Computed values

With r2SCAN+rVV10, we obtain for cation–anion codoped Pca2₁ ZrO$_{2}$ (Ga on 3.12% of cation sites, F on 1.56% of anion sites) (0 GPa, one Zr$_{31}$GaO$_{63}$F quasirandom supercell, spatially uniform +P to −P switching, cross-plane oxygen motion through Pbcm) a mean travel of the anions relative to the cations of 0.726 Å and an effective charge of an anion over its travel of -1.99 e.
Calculations on an In atom (neighbours O at 2.07, 2.10, 2.12, 2.22, 2.33 and 2.40 Å; nearest metal Ga at 2.98 Å; 5.49 Å from the defect) at an O vacancy (charge +1; the missing O was bonded to 2 In and 1 Ga; nearest metals In at 2.0 Å, In at 3.0 Å, Ga at 3.1 Å, Ga at 3.2 Å and Ga at 3.3 Å) in amorphous In-Ga oxide (In:Ga = 1:1) with r2SCAN meta-GGA (remark: a learned potential made the glass; this form is never the stable one in HSE06) yield a net s spin on the atom (in its PAW sphere) of 0.002 electrons, a net p spin on the atom (in its PAW sphere) of 0.001 electrons and a net d spin on the atom (in its PAW sphere) of 0.001 electrons.
With ωB97M-V//r2SCAN+rVV10, we obtain for Hf(OEt)4 adsorbed on dried amorphous SiO2, with strained, exposed Si and 1.4 free OH per nm² (intact molecule, surface coverage 0.34 nm^-2) (remark: the same calculation in r2SCAN+rVV10 missed its lab check; one small patch, and a learned potential made the glass; counts from the monomer, though the vapour can be largely dimers; the surface is metastable, as it has a lower form; at best metastable, as a reacted form is lower in r2SCAN+rVV10) an adsorption energy (negative if bound) of -3.42 eV.
Calculations on Mo(CO)3 adsorbed on Mo(110) with rev-vdW-DF2 yield a net Bader charge on the adsorbate of -2.53 e, a work function change on adsorption (one adsorbate per 1.12 nm²) of 0.06 eV and a highest harmonic wavenumber of the adsorbate of 1316 cm-1.
With transition-state theory on r2SCAN+rVV10, we obtain for the reaction HfI4 → HfI3* + I* at a full inhibitor layer of acetylacetone (enol) (bound by Hacac → C5H7O2* + ½ H2; 2.7 per nm²) on Cu(111) (clean surface) (1.48 nm² supercell, gas pressure 10 Pa) (remark: not checked against measurements; from a constrained structure, not a true saddle; the inhibitors move aside, over an unknown barrier; the rate leaves out the wait in a deeper state, so may be far too fast; the top may be a constrained point on the way into the layer; with estimated vibrations) a log10 of the net rate per site in s⁻¹, ignoring competing reactions (150 °C) of 0.5, a log10 of the net rate per site in s⁻¹, ignoring competing reactions (250 °C) of 0.0 and a log10 of the net rate per site in s⁻¹, ignoring competing reactions (350 °C) of -0.3.
Calculations on the reaction Zr-O + H2O → Zr-OH + H-O of one molecule with one Zr-O bond in amorphous ZrO2 (at one 1.96 Å bond picked for a low product, with the attacked Zr bonded to 6 O, and the leaving O to 2 Zr at an angle of 146° to the bond) with r2SCAN on r2SCAN+rVV10 geometries (remark: barely checked against measurements; a learned potential made the glass; other bonds change too; probably about 0.2 eV too low, to judge by coupled cluster on molecules; the search is unsure in glasses with a metal; the attacked bond doesn't fully break) yield a transition-state energy (relative to the free gas and the empty glass) of 0.01 eV and an activation barrier (from the molecule's lowest state beside the bond) of 0.54 eV.
Calculations on F on O's site next to N on O's site in wurtzite ZnO [P63mc] (charge +1, spin 1/2, about Cs symmetry, nucleus: F with 4 Zn at 2.15 to 2.24 Å, part of the defect, 3.21 Å from the atom with the most spin) with r2SCAN on HSE06 geometries yield a net spin on the atom (in its Voronoi cell) of -0.002 electrons.
With HSE06 on r2SCAN geometries, we obtain for a Zn atom (bonded to 4 O; 2.23 Å from the defect) at interstitial H (charge -1; as a hydroxyl; nearest metals Zn at 2.2 Å, Ga at 2.2 Å, Ga at 2.6 Å, Zn at 2.8 Å and In at 3.1 Å) in am-InGaZnO$_{4}$ (remark: such values missed their lab check; a learned potential made the glass; metals trap two of the electrons, and in HSE06 such forms are almost never as stable as charge +1; includes a lasting rearrangement of the glass) a quadrupole coupling C_Q of ⁶⁷Zn of 18.5 MHz.
Calculations on the gas-phase dissociative ionization e⁻ + CoCp(CO)2 → CoCp(CO)⁺ + CO + 2 e⁻ with r2SCAN-D4//ωB97X-D3(BJ) (remark: not checked against measurements; the double hybrid and the other functionals disagree; a ground state's spin is unsure) yield a thermochemical threshold energy at 0 K of 9.53 eV.
With r2SCAN-D4//PBE0-D3(BJ), we obtain for the gas-phase reaction VEt4 + NH3 → VEt3(NH2) + C2H6 (remark: not checked against measurements) a reaction enthalpy at 298 K of -112.8 kJ/mol.
Calculations on Cr in an interstitial position in gallium nitride (GaN) with r2SCAN with HSE06 band edges (remark: a lower state may be missing; a further charge may be stable) yield a highest stable charge of 3 e and a lowest stable charge of 0.00 e.
With ωB97M-V//ωB97X-D3(BJ), we obtain for the gas-phase dissociation Mn(MeCp)(CO)3⁻ → Mn(MeCp)(CO)2⁻ + CO (remark: not checked against measurements; the double hybrid and the other functionals disagree; a structure keeps a stray imaginary mode; the ion is at best metastable; a dipole-bound anion wouldn't show in this basis) a dissociation energy at 0 K of 0.50 eV.
With r2SCAN-D4/SMD//B3LYP-D4, we obtain for the aqueous cleavage of the Hf-O bond of Hf(OH)3-OZr(OH)3 (a cluster model of doped or mixed HfO2) by water (+3 explicit H2O, pure H2O, hydrolysis) (remark: this method missed its lab check; the metal has fewer neighbors than in many solids, so may react far more easily than its film; the metal may hold too few waters; ωB97M-V's barriers on metals are below measured ones; forms with a further bridge, which can be much lower, were left out) a Gibbs energy barrier at 25 °C (largest rise from the reactants or any minimum reached first) of 49.6 kJ/mol and a log10 of the Eyring rate per bond in s⁻¹ (25 °C, in pure water) of 4.1.
With r2SCAN+rVV10, we obtain for ZnO (wurtzite), Na content 4.17% and In content 4.17% of cation sites (fully relaxed Zn$_{44}$Na$_{2}$In$_{2}$O$_{48}$ supercell, one special quasi-random structure) a density of 5.673 g/cm³, an effective polar phonon frequency (perpendicular to c) of 398 cm-1 and an effective polar phonon frequency (along c) of 368 cm-1.
With LDA on r2SCAN geometries, we obtain for the (111) ISF in gallium phosphide (GaP) [#216] (p = 2×10²⁰ cm⁻³) (remark: not checked against measurements) a fault energy of 40.3 mJ/m².
With LAK with a full core hole on r2SCAN geometries, we obtain for an O atom (neighbours Zn at 1.95 Å (which has 4 O), In at 2.09 Å (6 O), In at 2.16 Å (6 O), In at 2.26 Å (6 O)) in amorphous mixed oxide of indium, gallium and zinc in the atomic proportions 2:1:2 (sample 2, generated by quenching, no defect introduced, smeared by 1 eV, energy axis anchored to the peak position measured for ZnO) (remark: such values missed their lab check; a learned potential made the glass) an onset of the O K-edge absorption (where the cross-section reaches 0.25 Mb) of 531.95 eV, a centroid of the O K-edge absorption (over 528 to 548 eV) of 538.44 eV, a peak energy of the O K-edge absorption (1st of 2 peaks) of 533.5 eV and a peak energy of the O K-edge absorption (2nd of 2 peaks) of 539.9 eV.